DFT results

rhombohedral InScO3 (R32, No. 155) | r2SCAN | mean electron effective mass: 0.37 electron masses
Ba2CaSeO6 (Fm-3m) | PET-OMAD-S (machine-learned potential) | volume: 13.6 Å³ per atom
orthorhombic TaTiSi (Cmcm, No. 63) | BLYP | density of states within about 0.2 eV of the Fermi level: 0.850 states/eV per atom
Ti3NbNi2 (P4/mmm) | PET-OMat-S (machine-learned potential) | elastic constant C44: 49.51 GPa | Poisson's ratio (Hill average): 0.416
In3Ga3Sb2P4 (Cm), +1.6% biaxial strain in the (001) plane | PBEsol (remark: without LO-TO splitting) | highest zone-center phonon frequency: 335 cm⁻¹
Te (R-3), at 1 GPa | HSE06 | change in volume: -10.22 %
monoclinic calcium monophosphide (C2/m, No. 12) | r2SCAN | volume: 22.6 Å³ per atom
trigonal Ba3TiSn2O9 (P-3m1, No. 164) | AM05 | volume: 13.6 Å³ per atom
Sc2PbGe (Pm) | BEEF-vdW | computed band gap: 0.00 eV
orthorhombic Ti6W3NiPd2 (Immm, No. 71) | optPBE-vdW (remark: doubtful: it includes the strain energy of another functional's geometry) | energy of mixing from Ti2WNi and Ti2WPd in the Fm-3m structure: 1.123 meV/atom
Au2CdGeSe2Te2 (Fmm2) | MACE-MPA-0 (machine-learned potential) (remark: without LO-TO splitting) | highest zone-center phonon frequency: 187 cm⁻¹
chalcopyrite CuInS2 (I-42d), +3% biaxial strain in the (001) plane | vdW-DF-cx | energy relative to the unstrained cell: 8.445 meV/atom | mean in-plane stress, positive in tension: 1.906 GPa
Sr2CuGa (R3m) | r2SCAN | resistivity from phonons at 300 K (in the basal plane): 40.57 μΩ cm | resistivity from phonons at 300 K (along c): 63.93 μΩ cm | electron-phonon coupling constant λ: 0.352 | electrons' mean free path at 300 K: 6.590 nm
Al2S2ClBr (Cm), +1.2% biaxial strain in the (010) plane | HSE06+D3 (remark: without LO-TO splitting) | highest zone-center phonon frequency: 574 cm⁻¹
orthorhombic Ag2Au (Immm, No. 71) | r2SCAN | resistivity at 300 K: 2.7 μΩ cm
sinoite (disilicon dinitride oxide), ε_[001] = -1%, uniaxial | PBEsol+D3 | computed band gap: 5.28 eV